First-principles data

ZrAuAl (space group P63/mmc), +1.5% uniaxial strain along [11-20] by HSE06 hybrid DFT (remark: without LO-TO splitting) → highest Γ-point phonon frequency 330 cm-1